DFT results

gas-phase proton-transfer reaction NbBr5 + HI → NbBr4I + HBr by ωB97X-D3(BJ) → internuclear separation of the reacting Nb–Br bond in the first reactant 2.45 Å, MBO(Nb–Br) for the reacting bond in the first reactant 1.16, q(Nb) (Hirshfeld, reactant 1) 0.61 e, d(H–I) of the reacting bond in the second reactant 1.61 Å, H–I Mayer bond order in the second reactant (reacting bond) 0.99
TS for the homogeneous vapor-phase exchange of ligands that converts NbBr5 and Al(CH3)3 into Nb(CH3)Br4 and Al(CH3)2Br, step 2 of the 2-step singlet mechanism by ωB97X-D3(BJ) → Nb-Br bond length (bond that breaks during the reaction) 2.89 Å, bond order (Mayer) of the Nb–Br bond broken on going from reactants to products 0.45, Al-C bond length (bond that breaks during the reaction) 2.90 Å, bond order (Mayer) of the Al–C bond broken on going from reactants to products 0.11, Nb–C distance (bond formed in the reaction) 2.20 Å, Nb–C Mayer BO (bond made in the reaction) 1.07
gas-phase insertion pathway from NbBr5 + SiF2 to Nb(SiBrF2)Br4 by ωB97X-D3(BJ) → internuclear separation of the reacting Nb–Br bond in the first reactant 2.45 Å, MBO(Nb–Br) for the reacting bond in the first reactant 1.16, q(Nb) (Hirshfeld, reactant 1) 0.61 e
the gas-phase protolysis NbBr5 + CH3OH → Nb(CH3O)Br4 + HBr by ωB97X-D3(BJ) → internuclear separation of the reacting Nb–Br bond in the first reactant 2.45 Å, MBO(Nb–Br) for the reacting bond in the first reactant 1.16, q(Nb) (Hirshfeld, reactant 1) 0.61 e, d(H–O) of the reacting bond in the second reactant 0.96 Å, H–O Mayer bond order in the second reactant (reacting bond) 0.98
gas-phase insertion pathway from NbBr5 + SiH2 to Nb(SiH2Br)Br4 by ωB97X-D3(BJ) (remark: the bond is only partly broken in the product) → internuclear distance R(Nb-Br) of the ruptured bond in the reaction product 2.92 Å, Mayer bond order (MBO) of the cleaved Nb–Br bond in the product 0.40, distance between the newly bonded Nb and Si atoms in the product 2.55 Å, Mayer bond order of the new Nb-Si bond in the product 0.91, distance between the newly bonded Si and Br atoms in the product 2.25 Å, Mayer bond order of the new Si-Br bond in the product 0.95
product complex for the gas-phase ligand-exchange reaction NbBr5 + AlH3 → NbHBr4 + AlH2Br, total electron spin 0 by ωB97X-D3(BJ) → Nb-Br bond length (bond that breaks during the reaction) 4.60 Å, bond order (Mayer) of the Nb–Br bond broken on going from reactants to products 0.02, Al-H bond length (bond that breaks during the reaction) 2.32 Å, bond order (Mayer) of the Al–H bond broken on going from reactants to products 0.06, Nb–H distance (bond formed in the reaction) 1.72 Å, Nb–H Mayer BO (bond made in the reaction) 0.87
TS for the homogeneous vapor-phase exchange of ligands that converts NbBr5 and AlH3 into NbHBr4 and AlH2Br, step 2 of the 2-step singlet mechanism by ωB97X-D3(BJ) → Nb-Br bond length (bond that breaks during the reaction) 2.78 Å, bond order (Mayer) of the Nb–Br bond broken on going from reactants to products 0.55, Al-H bond length (bond that breaks during the reaction) 1.87 Å, bond order (Mayer) of the Al–H bond broken on going from reactants to products 0.23, Nb–H distance (bond formed in the reaction) 1.75 Å, Nb–H Mayer BO (bond made in the reaction) 0.69
gaseous NbBr4, name: niobium tetrabromide by ωB97X-D3(BJ) → central atom–ligand distance d(Nb–Br) 2.400 Å, narrowest Br–Nb–Br angle 107 degrees, maximum Br–Nb–Br valence angle 115 degrees
abstraction NbBr5(g) + CH3(g) → NbBr4(g) + CH3Br(g) by ωB97X-D3(BJ) → internuclear separation of the reacting Nb–Br bond in the first reactant 2.45 Å, MBO(Nb–Br) for the reacting bond in the first reactant 1.16, q(Nb) (Hirshfeld, reactant 1) 0.61 e